Computed values

Within DFT-r2SCAN, BaSrRu2O6 (Imm2) is found to have a density of states within about 0.4 eV of the Fermi level of 0.299 states/eV per atom, a spin polarisation near the Fermi level of -69.26 %, a largest spin moment on one atom of 1.408 μB and an energy of mixing from SrRuO3 and BaRuO3 in the Imma structure of 11.99 meV/atom.
The (110) surface of WMnFeAl (F-43m) (8.2 Å film) was studied in DFT-PBEsol, where its work function equals 4.97 eV.